Simulation summary

CsK₂Au₃Bi₂ intermetallic [#166]
functional: rev-vdW-DF2
calculated band gap: 0.78 eV

MgGa2Se4 [P-42m]
functional: LDA
remark: doubtful
hole conductivity effective mass (directional harmonic mean): 0.766 m_0

Ti2Ge [Fmmm]
functional: LDA
density of states N(E) averaged over approximately EF ± 0.4 eV: 0.902 states/eV per atom

ordered Na₀.₅Li₁.₅BeTe₁.₅S₀.₅ [#8]
functional: r2SCAN+rVV10
V/N: 21.1 Å³ per atom

SnO₂ (stannic oxide) [#87], using the PbO₂ cell parameters
functional: HSE06
average nearest-neighbor distance: 2.106 Å
⟨dNN⟩ (Sn site, 6-fold coordination): 2.142 Å

TiAu₄ intermetallic [#87]
functional: r2SCAN+rVV10
formation energy from the elements: -0.31 eV/atom

CdHfO₃ (cadmium hafnate) [#148]
functional: r2SCAN
static εr: 15.2

Li₃NbO₄ (lithium orthoniobate) [#139], pressurized to 4.5 GPa
functional: r2SCAN
lattice constant a: 4.079 Å
c-axis lattice parameter: 8.239 Å
ρ_calc: 4.305 g/cm^3
average nearest-neighbor distance: 1.991 Å
min. Nb–1NN distance: 1.907 Å
maximum distance from Nb to its first-shell neighbors: 2.040 Å